DFT results

SnPb4Te5 in C2/m, (100)-plane biaxial strain: +1% by PBEsol -> effective mass of electrons 0.12 mₑ
AlLaO3 in Imma, +2% strain applied along the [001] axis by PBEsol -> effective mass of electrons 0.66 mₑ